- LiSiNO [Pca21], neutral N vacancy, 32-atom cell: DFT (LDA) calculated largest energy gap near the Fermi level 2.153 eV, calculated energy gap between occupied and unoccupied states 0.424 eV
- HfZrTi2Si4Ge4 [P2]: DFT-r2SCAN average distance between Zr and its 10 nearest neighbours 2.825 angstrom, average distance between Hf and its 10 nearest neighbours 2.781 angstrom
- InAsSb2Se2Te4 [Imm2]: DFT-PBEsol enthalpy of formation 0.0 eV per atom
- TaNbC2 [P-6m2], (11-20) surface, 5.5 Å film: RPBE workfunction 3.8 eV
- TiHfCN [P4/mmm]: PET-MAD-S 1.6 (machine-learned potential) (remark: without LO-TO splitting) maximum zone-center phonon frequency (no LO-TO splitting) 579 1/cm
- NbMo2 [P-3m1]: DFT-PBE density of states N(E) averaged over approximately EF ± 0.2 eV 0.558 states/eV per atom
- CsCdI3 [Pm-3m]: DFT-PBEsol highest Γ-point phonon frequency of the simulation cell 132.1 1/cm
- GeBiSbSe4 [R3m], 2D form, 2 monolayers: DFT-HSE06 (remark: doubtful: the step to a band edge, which was taken from another method's bands, may not hold here) workfunction 4.9 eV
- Mg3Sn [P63/mmc], neutral Sn vacancy, 24-atom cell, Sn-rich: DFT-PBEsol formation enthalpy 1.6 eV
- tellurium-I, (0001) face, film 11.9 angstroms in thickness: DFT-r2SCAN (remark: doubtful: it includes the strain energy of another functional's geometry) γ_surf 0.4 J m⁻²
- PdAg3 [I4/mmm], (100) face, film 4.1 angstroms in thickness: DFT-PBEsol (remark: doubtful: it includes the strain energy of another functional's geometry) γ_surf 1.3 J m⁻²
- Cu [Fm-3m], (001) surface, 3.6 Å film: DFT-PBEsol workfunction 4.8 eV [experiment: work function 4.59 eV (fcc, single crystal, (001) face)]
- NbCrP [Pnma], Zr substituting for Nb, 25% Zr: DFT-PBE (remark: doubtful: the cell's symmetry or starting geometry may have kept it from a lower structure) density of states N(E) averaged over approximately EF ± 0.4 eV 0.807 states/eV per atom, spin polarization near EF 24.20 %, net spin magnetisation per cell 5.371 μB, highest spin magnetic moment among all atomic sites 1.300 μB
- Sn2S2SeTe [P3m1], under -0.75% of biaxial strain in the (0001) plane (on the ordered crystal's own axes): PBE+D3(BJ) cell length a 3.764 angstrom, c lattice constant 12.21 angstrom
- Pb3S2Se [Imm2], (100) face, film 4.3 angstroms in thickness: WC electron affinity (EA) 3.2 eV
- ZrCd2 [Fd-3m], substitutional gold impurity at the cadmium site, site fraction 1/16: DFT-PBE cell length a 7.986 angstrom, average of the 6 shortest interatomic distances from the doping site 2.813 angstrom, atomic volume change ΔΩ/Ω0 -0.605 %